Calculated properties

InV₃ (Pm-3n) (constrained to the Ta₃In lattice) was studied in PBEsol, where its density of states within about 0.2 eV of the Fermi level equals 1.627 states/eV per atom, its spin polarisation near the Fermi level equals -43.09 % and its largest spin moment on one atom equals 0.537 μB.
Within WC, SrGa2Bi (P4/mmm) (on the lattice of SrSn2Bi) is found to have a density of states within about 0.2 eV of the Fermi level of 0.424 states/eV per atom.
Au₃Ni₂Ti₃ (P-62m) was studied in LDA, where its density of states within about 0.2 eV of the Fermi level equals 0.853 states/eV per atom.
LaPdSi (I4₁md) (under uniaxial strain of +2.25% in the [110] direction, other dimensions fixed) was studied in r2SCAN+SOC, where its density of states within about 0.2 eV of the Fermi level equals 0.587 states/eV per atom, its energy relative to the unstrained cell equals 4.590 meV/atom and its uniaxial stress, positive in tension equals 2.880 GPa.
Within HSE06, FeCu2Ga4 (I4/mmm) (on the lattice of FeCu2Al4) (remark: doubtful: the cells may be in different spin or electronic states, so their differences needn't come from the stated change) is found to have a density of states within about 0.2 eV of the Fermi level of 0.222 states/eV per atom.
Within r2SCAN+SOC, Hf5C2Ge2Sn (R3m) is found to have a density of states within about 0.2 eV of the Fermi level of 0.451 states/eV per atom.
Within PBEsol, SrFeF6 (R-3) (remark: doubtful: two programs disagree under PBEsol) is found to have a density of states within about 0.2 eV of the Fermi level of 0.641 states/eV per atom, a spin polarisation near the Fermi level of 98.06 % and a largest spin moment on one atom of 3.173 μB.
Within HSE06, CuGaNi₂ (P4/mmm) is found to have a density of states within about 0.2 eV of the Fermi level of 0.214 states/eV per atom.